formula; space group; case; method; remark; highest zone-center phonon [cm⁻¹]
D022 TiAl3; I4/mmm, tetragonal; -; MACE-MPA-0 (machine-learned potential); without LO-TO splitting; 335
Ti-Nb-W-Al compound TiNb5W2Al4; I4mm, tetragonal; sheared by +3.6% between the [110] and [001] axes; DFT-r2SCAN; without LO-TO splitting; 339